LaAuSe2 (Pnnm), -4.5% biaxial strain in the (010) plane by PET-OMat-S+D3(BJ) (machine-learned potential) -> lowest optical-branch frequency at the BZ center (negative for an imaginary mode) -29.11 1/cm
hexagonal TaTi3C2N2 (P-6m2, no. 187) by PET-OMat-S (machine-learned potential) -> lowest optical-branch frequency at the BZ center (negative for an imaginary mode) 98.76 1/cm